Calculated properties

- Zr2Ta2C3N (R-3m): r2SCAN magnetization M 0.00 μB/atom
- Zn3TaN4(110) slab (Pmn21): r2SCAN E_vac − EF 5.56 eV
- Ca4SnTe5 (P21/m), (001) surface: r2SCAN (remark: may be polar) surface energy γ 0.76 J/m2
- Ba32Y15CuO48F16 (Cm): r2SCAN magnetization M 0.02 μB/atom
- Sc2SnO(10-11) slab (P3121): r2SCAN surface energy γ 1.20 J/m2
- MnGa3Nb11WO36 (P1): r²SCANh E_form -2.65 eV atom⁻¹
- PbMn2Ti3O12 (P-421m): r²SCAN+U magnetization M 0.00 μB/atom
- CuMn6O13 (P-1): r²SCAN+U volume per atom 10.7 Å³/atom